Computed values

We ran ωB97M-V/SMD//B3LYP-D4 on the sixth transition state in the aqueous oxidation of the In-P bond of In(OH)2(H2O)-PH2 (a cluster model of InP) by H2O2 (2 further explicit waters, etchant at 1 mol/L, multistep oxidation; at this point: In-P breaks and H transfer) and found that its bond order (Wiberg) of the In–P linkage to the departing fragment is 0.16, its net atomic charge of the indium centre from intrinsic atomic orbitals is 1.59 e and its IAO charge on the leaving P is 0.58 e.